According to ωB97X-D3(BJ), the transition state of the gas-phase reaction HfCpCl3 + SiCl(OSiH3)3 → HfCl4 + Si(OSiH3)3(cyclo[CHCHCHCHCH]) (singlet path; second reactant: a molecular model of a chloride; surface modeled: silica) has a Hf···C separation in the bond undergoing cleavage of 2.54 Å, a bond order (Mayer) of the Hf–C bond undergoing cleavage of 1.36, a Si···Cl separation in the bond undergoing cleavage of 2.96 Å, a bond order (Mayer) of the Si–Cl bond undergoing cleavage of 0.18, a Hf···Cl separation in the nascent bond of 2.42 Å and a MBO(Hf···Cl) for the bond being formed of 0.90.